Calculated properties

1. Ba5InSe6 [C2/m]: r²SCAN+rVV10 field gradient Vzz (In) -0.045 ×10²¹ V/m², field gradient's asymmetry (In) 0.10, quadrupole coupling size (In) 0.841 MHz, highest NQR line (In) 0.140 MHz
2. ScCuSn2 [Cmcm]: DFT-r2SCAN reflectance (450 nm) 58 %, reflectance (550 nm) 59 %, reflectance (633 nm) 61 %, reflectance (650 nm) 61 %
3. C5H12AlN [P21/c]: r²SCAN+rVV10 mean Bader charge (N) -1.59 e, mean Bader charge (H) -0.12 e, mean Bader charge (Al) 2.36 e, mean Bader charge (C) 0.13 e
4. La6RhIr [P-31c]: DFT-r2SCAN states at the Fermi level 1.19 per eV per atom
5. C20H14Cl6Hg3N4 [P-1]: DFT-r2SCAN r2SCAN gap without the coupling 1.90 eV
6. YRuCuGe2 [I-4m2]: DFT-r2SCAN plasma frequency 3.36 eV, rms Fermi velocity 3.89 ×10⁵ m/s, resistivity times mean free path 18.4 ×10⁻¹⁶ Ω m², lowest plasma frequency 3.18 eV, highest plasma frequency 3.70 eV, resistivity times mean free path along best axis 16.1 ×10⁻¹⁶ Ω m²
7. La2MgSi3 [Fmmm]: DFT-r2SCAN mean interband ε2 from 800 to 2500 nm 33
8. TiMoBi [Cmcm]: r²SCAN+rVV10 mean Bader charge (Ti) 1.10 e, mean Bader charge (Mo) -0.59 e, mean Bader charge (Bi) -0.52 e